DFT results

- Hf3ZrAu4In2 intermetallic [Amm2, #38]: DFT-r2SCAN DOS within ~0.4 eV of EF 0.528 states/eV per atom, Hill shear modulus 62.32 GPa, E_VRH 163.3 GPa, mixing enthalpy with respect to P42/mnm Hf2Au2In and P42/mnm Zr2Au2In -0.080 meV atom⁻¹, Hill-averaged Poisson ratio 0.310, isotropic aggregate VP 4.071 km s⁻¹
- TaNbMoMn intermetallic [F-43m, #216], (110)-oriented surface, 11.0 Å film: DFT-r2SCAN ⟨dNN⟩ 2.675 Å, distance between the top and bottom atomic planes of the slab 8.925 Å, shortest interatomic distance 2.617 Å
- RuRh2Pt intermetallic [I4/mmm, #139], (100)-oriented surface, 9.5 Å film: DFT-r2SCAN ⟨dNN⟩ 2.641 Å, distance between the top and bottom atomic planes of the slab 7.612 Å, shortest interatomic distance 2.606 Å
- cerium chromium manganese oxide CeCr4Mn3O12 [Im-3, #204]: DFT-r2SCAN (remark: not the ground state) DOS within ~0.4 eV of EF 0.254 states/eV per atom, degree of spin polarisation around EF 76.71 %, maximum local spin moment 3.863 μ_B
- Ga3TeSeS [Cm, #8], isolated sheet, 1 layer: MS1 (remark: doubtful) EA 3.54 eV
- D019 MoCo3 [P6_3/mmc, #194], In substituting for Mo (In_Mo), 1 in 6: HISS DOS within ~0.4 eV of EF 0.346 states/eV per atom, degree of spin polarisation around EF 2.50 %, total magnetic moment per cell 34.92 μ_B, maximum local spin moment 1.979 μ_B
- CoBr2 [P-3m1], sheet, 4 layers: HSE12 EA 3.50 eV
- Ti3ZnAl [Cmcm]: PET-OMat-S (machine-learned potential) (remark: without LO-TO splitting) highest optical phonon frequency at Γ 316 1/cm